DFT results

polar-face SiO2/4H-SiC structure with one Si atom near the interface replaced by N, in 4H-SiC, 0.6 Å from C-face SiO2/4H-SiC(000-1) interface 2, site coordinated by 4 C by HSE (remark: one site in one model; includes a wider rearrangement of the stack; this method missed its lab check; includes rebonding) => vertical level above valence band of 4H-SiC (charge 0 to -1) 3.62 eV, relaxation energy after the vertical transition (charge 0 to -1) 1.06 eV, vertical level above valence band of 4H-SiC (charge -1 to 0) 0.67 eV, relaxation energy after the vertical transition (charge -1 to 0) 1.89 eV, mass-weighted displacement ΔQ between the charge states (0/-1) 17.6 amu^½ Å